## orthorhombic Sn₃GeS₄Se₄ [P222, no. 16]
rVV10 results
volume: 30.2 Å3/atom